DFT results

| crystal | symmetry | case | experiment | theory | remark | result |
|---|---|---|---|---|---|---|
| hafnium oxide | #29 | Al–Y defect pair (Al_Hf–Y_Hf) | - | PBE0 | the host may rearrange around Al_Hf–Y_Hf(+2); the host may rearrange around Al_Hf–Y_Hf(+1) | transition level above valence band (+2/+1) 0.86 eV |
| Cl5HPb2 | #63 | - | - | r2SCAN+rVV10 | - | energy above hull 131 meV/atom; cohesive energy 3.01 eV/atom; density 3.84 g/cm³; formation energy with spin-orbit coupling -1.047 eV/atom |
| AgCa2Si3 | #69 | (111) facet, outermost layer AgSi, subsurface 2 Ca | - | DFT-r2SCAN | - | surface energy 0.92 J/m² |
| wurtzite aluminum nitride | - | interstitial W (W_i) | - | r2SCAN with HSE06 band edges | further charges may be stable | unpaired electrons (charge +5) 1; unpaired electrons (charge +4) 0.00; unpaired electrons (charge +1) 1; unpaired electrons (charge 0) 0.00 |
| rhombohedral BiI3 | R-3 | La on Bi's site | - | DFT-HSE06 | further charges may be stable | transition level above valence band (0/-2) 2.84 eV; transition level below conduction band (0/-2) 0.24 eV |
| CrNiAs | P-62m | - | - | DFT-r2SCAN | - | nearest neighbours (Ni–As) 2.35 Å; nearest neighbours (Cr–As) 2.52 Å |
| La2Si2O7 | C2/m | Al on Si's site | - | r2SCAN with HSE06 band edges | - | unpaired electrons (charge +1) 0.00; unpaired electrons (charge 0) 1; unpaired electrons (charge -1) 0.00 |
| MnNiSe4 | #10 | - | - | r2SCAN+rVV10 | - | exfoliation energy 23.3 meV/Å²; exfoliation energy 85 meV/atom; layer states at Fermi level 0.28 per eV per atom; layer band overlap 0.39 eV; layer work function 5.30 eV |
| Ag2InMg | #225 | (111) facet, outermost layer a half-occupied layer of Ag, subsurface In | - | DFT-r2SCAN | - | work function 4.14 eV |
| zinc-blende indium phosphide | #216 | P monovacancy (V_P) | - | DFT-HSE06 | - | metastable transition level above valence band (+3/+2) 0.46 eV; metastable transition level below conduction band (+3/+2) 0.89 eV; metastable transition level above valence band (+2/+1) 0.11 eV; metastable transition level below conduction band (+2/+1) 1.24 eV; metastable transition level above valence band (+1/0) 1.22 eV; metastable transition level below conduction band (+1/0) 0.13 eV |
| MgO10P2Ti2 | #14 | Er replacing Mg (Er_Mg) | - | DFT-HSE06 | further charges may be stable; 4f levels left out | transition level above valence band (+1/0) 4.08 eV; transition level below conduction band (+1/0) 0.98 eV |
| potassium heptafluoroprotactinate(V) | #15 | (001) facet, outermost layer a half-occupied layer of F, subsurface a half-occupied layer of F and F, from the bulk band edges | - | DFT-r2SCAN | - | ionization energy 9.52 eV |
| AlCs3Ge2O7 | #15 | (110) facet, outermost layer a half-occupied layer of Cs4O2, subsurface Ge, from the bulk band edges | - | DFT-r2SCAN | - | ionization energy 4.08 eV |
| AgAs2La | #57 | (010) facet, outermost layer a half-occupied layer of Ag, subsurface 2 As | - | DFT-r2SCAN | - | surface energy 1.22 J/m² |
| wurtzite beryllium oxide | #186 | B–Li defect pair (B_Be–Li_Be) | - | DFT-HSE06 | some electrons of B_Be–Li_Be(-4) may be the host's own; B_Be–Li_Be(-4) may not be converged | metastable transition level above valence band (-3/-4) 8.59 eV; metastable transition level below conduction band (-3/-4) 0.99 eV |
| CuGaMg2S4 | #121 | Co replacing Mg (Co_Mg) | - | r2SCAN with HSE06 band edges | further charges may be stable | emission width at 300 K (hole capture at charge -1) 0.28 eV |
| wurtzite CuI | P63mc | (21-30) surface, ending in CuI over CuI, from the bulk band edges | CuI (F-43m): electron affinity = 3 eV | DFT-HSE06 | - | electron affinity 3.01 eV |
| BaOSr2 | #227 | (111) facet, outermost layer O, subsurface 3 Sr | - | r2SCAN+rVV10 | - | work function 2.97 eV |
| C12H24Br2FeN24O6 | #2 | (1-10) facet, outermost layer H (out of 3 H), subsurface BrO, 2 H (out of 3 H) and H, from the bulk band edges | - | r2SCAN+rVV10 | - | ionization energy 4.98 eV |
| As4CdGa4S | #160 | Ga monovacancy (V_Ga), 3a (0, 0, 0.6) | - | DFT-HSE06 | - | transition level above valence band (-2/-3) 0.92 eV; transition level below conduction band (-2/-3) 0.32 eV |
| ordered Hf0.5Zr0.5O2 | #65 | C replacing Zr (C_Zr) | - | DFT-HSE06 | - | transition level above valence band (+4/0) 0.90 eV; transition level below conduction band (+4/0) 4.41 eV; transition level above valence band (0/-2) 4.53 eV; transition level below conduction band (0/-2) 0.78 eV |
| ZnS | F-43m | Cr migration by the interstitial mechanism, zinc-blende, charge +1, unpaired electrons: 5 | - | DFT-r2SCAN | - | migration barrier (in all three dimensions) 0.54 eV |
| Y6Ru2In | Immm | (101) surface, ending in In over Ru and, on the other side, ending in Ru over Y | - | DFT-r2SCAN | - | mean surface energy 1.12 J/m²; mean tensile surface stress averaged over directions 0.6 N/m |
| ZnV2O6 | Pbcn | Ni on Zn's site, in the growth that favours it most | - | r2SCAN with HSE06 band edges | - | formation energy with Fermi level in mid gap -0.02 eV |
| CuV4O11 | Cm | (010) surface, ending in CuV4O11 over CuV4O11 | - | DFT-r2SCAN | - | moment within spheres of topmost atoms (Cu) 0.60 μB |
| AgNbRb2S4 | #70 | S self-interstitial (S_i), Δμ at the growth limit of lowest defect ΔHf | - | r2SCAN+rVV10 with HSE06 band edges | further charges may be stable | formation energy with Fermi level at valence band top (charge +2) 0.52 eV; formation energy with Fermi level at valence band top (charge +1) 0.42 eV; formation energy with Fermi level at valence band top (charge 0) 0.78 eV |
| ordered Hf0.75Zr0.25S2 | #166 | Nb replacing Hf (Nb_Hf) | - | r2SCAN+rVV10 with HSE06 band edges | - | unpaired electrons (charge +1) 0.00; unpaired electrons (charge 0) 1; unpaired electrons (charge -1) 2 |
| MgSeO4 | Pnma | interstitial H | - | r2SCAN with HSE06 band edges | - | emission width at 300 K (hole capture at charge 0) 0.86 eV |
| zinc-blende Si0.5Ge0.5 | - | vacancy–F defect pair (V_Si–F_i), long-range-ordered alloy | - | DFT-HSE06 | v_Si–F_i(0) can rearrange into a lower defect; v_Si–F_i(-1) can rearrange into a lower defect | transition level above valence band (0/-1) 0.62 eV; transition level below conduction band (0/-1) 0.48 eV |
| Er3K4O8Sc | #166 | Zr replacing Sc (Zr_Sc), Δμ at the growth limit of lowest defect ΔHf | - | r2SCAN with HSE06 band edges | further charges may be stable | formation energy with Fermi level at valence band top (charge +1) -3.98 eV; formation energy with Fermi level at valence band top (charge 0) 0.65 eV |
| AgAuO2 | #14 | small hole polaron | - | DFT-r2SCAN | no self-trapped carrier was found | trapping energy 0.00 eV |
| (AsxNi1−x)2Se3 (x = 0.875) | #14 | random substitutional alloy | - | r2SCAN+rVV10 | - | mixing energy 60.5 meV/atom; interaction parameter 1.382 eV per shared site; net spin moment 0.05 μB/atom; density 5.08 g/cm³; volume above Vegard's law -0.4 % |